Computed values

compound  space group  method  mean spins with what they induce (Ni) [μB]
NiTiTaO$_{6}$  P4$_{2}$nm  r2SCAN+U  1